DFT results

- PbNiCu2O4 in P2/m: DFT (r2SCAN) (remark: not the ground state; without LO-TO splitting) highest phonon wavenumber at q = 0 (without LO–TO splitting) 665 cm^-1
- Cd3ZnS3Te in R3m: DFT (PBEsol) volume 25.3 Å³/atom
- trigonal GeSb4Te7, +0.8% uniaxial strain parallel to [1-100]: rVV10 (remark: without LO-TO splitting) highest phonon wavenumber at q = 0 (without LO–TO splitting) 158 cm^-1
- TiF in R-3m, pressure: 6 GPa: r2SCAN+D3(BJ) volume 12.0 Å³/atom
- TaNaF6 in Fm-3m: DFT (LDA) volume 17.3 Å³/atom
- GaKPo2 in I4/mcm: vdW-DF (remark: doubtful: it includes the strain energy of another functional's geometry) ΔH_f -0.61 eV/atom
- Cd2Be2SeTe3 in Fmm2: DFT (r2SCAN) (remark: doubtful) electron effective mass 0.17 m_e
- Mn2RuAl3 in P4/mmm: optB88-vdW calculated VBM–CBM gap 0.00 eV